actinium cobalt indium oxide (Ac<sub>2</sub>CoInO<sub>6</sub>) (#148)
functional: r2SCAN+U
D<sub>calc</sub>: 9.26 g/cm^3